Simulation summary

RbLiRuF6 (P312) was studied in SevenNet-0 (machine-learned potential), where its lowest optical-branch frequency at the BZ center (negative for an imaginary mode) equals 56.34 cm⁻¹.

In₄AlAs₄Sb (Cm, No. 8) was studied in PBEsol+D3, where its theoretical energy gap equals 0.0 eV.

A (101̄0) slab of scandium copper germanide ScCuGe (P6̄2m, No. 189) (22.3 Å film) was studied in DFT (PBEsol), where its workfunction equals 3.2 eV.

A Ga-on-Zn substitution (GaZn) (site 1 of 2) in strontium zinc arsenide Sr₂Zn₂As₃ (C2/m, No. 12) (1 in 12) was studied in PET-MAD-S 1.6+D3(BJ) (machine-learned potential), where its substitution energy equals 0.2 eV.

Cr substituting for Mo in SrMo6Se8 (R-3) (1 in 12) was studied in SevenNet-l3i5 (machine-learned potential), where its substitution energy equals 0.4 eV.

Within DFT (r2SCAN), a Mo-on-W substitution (MoW) in titanium tungsten niobium selenide TiW₂NbSe₈ (P6̄m2, No. 187) (1 in 8) (remark: doubtful: the cells may differ in a second way, such as a distortion that only some of them made, so their differences needn't come from the stated change) is found to have a DOS near EF (about ±0.4 eV) of 0.314 states/eV per atom.

A (100) slab of W-Mo compound W₃Mo (P4/nmm, No. 129) (6.3 Å film) was studied in DFT (PBEsol), where its surface energy γ equals 4.1 J/m².

A F-on-O substitution (FO) in barium indium oxide BaIn₂O₄ (I4₁/amd, No. 141) (1 in 16) was studied in DFT (r2SCAN), where its lattice constant a equals 6.836 Å, its c-axis length equals 9.840 Å, its average bond length at the dopant site (4 nearest neighbors) equals 2.448 Å and its relative variation of the volume per atom equals 1.750 %.

Within r2SCAN+rVV10, a (101̄1) slab of W-Ni compound W₆Ni₇ (R3̄m, No. 166) (12.1 Å film) is found to have a surface energy γ of 3.6 J/m².

Within hybrid DFT (HSE06), the iron palladium platinum boride Fe₄PdPtB₄ (P4/m, No. 83) is found to have a theoretical energy gap of 0.0 eV.

A (010) slab of hafnium niobium vanadium nitride Hf₂NbVN₄ (Cm, No. 8) (6.2 Å film) was studied in r2SCAN+D3(BJ), where its workfunction equals 3.5 eV.

Within vdW-DF-C09, a (112̄0) slab of ruthenium iridium silicide RuIr₂Si₂ (P3̄m1, No. 164) (11.9 Å film) is found to have a workfunction of 4.9 eV.

A neutral Bi-on-In antisite (site 1 of 3) in BiIn3Sb2Te9 (P1) (30-atom cell, from the pure elements) was studied in MACE-MPA-0 (machine-learned potential) (remark: doubtful: it includes the strain energy of another functional's geometry), where its defect formation energy equals 0.1 eV.

Within DFT (r2SCAN), a neutral Sn-on-Zr antisite (14-fold site) in Zr5Al2Sn (Fmmm) (32-atom cell, from the pure elements) is found to have a defect formation energy of 0.1 eV.

Within DFT (PBEsol), a (110) slab of Mg-Zr-Ti compound MgZr₂Ti (P4/mmm, No. 123) (6.4 Å film) is found to have a surface energy γ of 1.6 J/m².

A slab model of the (110) surface of Mg-Nb-Co compound MgNbCo₂ (about 11 Å thick, with In for the outermost Mg) was studied in DFT (PBEsol), where its average nearest-neighbour interatomic distance equals 2.499 Å, its thickness excluding van der Waals radii equals 9.159 Å and its nearest-neighbour separation between a substitutional atom and the host film equals 2.664 Å.